Computed values

- In2SiS2Se (P-1), isolated sheet, 2-layer stack: rVV10 conduction band minimum below the vacuum level 3.23 eV
- LaPt2AlSi (P4/nmm): rVV10 DOS near EF (about ±0.4 eV) 0.680 states/eV per atom
- Bi2O2Se (I4/mmm), Te on the Se site, substituted fraction x = 1/5: DFT (r2SCAN) energy of substitution 0.59 eV
- Pd3AuSb8(0001) surface (R-3), 7.5 Å thin film: hybrid DFT (HSE06) theoretical band gap 0.00 eV